Simulation summary

a Si vacancy decorated with H near the interface of a SiO2 overlayer on the polar faces of 4H-SiC (0.7 Å into the 4H-SiC from interface 1, the Si face, (0001), of 4H-SiC against SiO2) was studied in HSE06 (remark: one site in one model; a metastable level; the passivant doesn't stay bonded at the defect; the defect moves or rebonds away from this site; includes a wider rearrangement of the stack; its depth differs with its charge; this method missed its lab check), where its +3/+2 trap level above the valence band edge of 4H-SiC equals 1.14 eV.